{"compound": "wurtzite AlN", "system": "Sr substituting for Al (Sr_Al), defect charge of -1", "method": "GGA-PBEsol", "Sr-N bond length (3 nearest N atoms) [Å]": 2.26, "force constant k of the Sr–N stretch (3 nearest N atoms) [eV/Å²]": 9.6, "Sr–N distance (4th nearest N atom) [Å]": 2.34, "spring constant along the line from strontium to the 4th closest nitrogen atom [eV/Å²]": 7.1}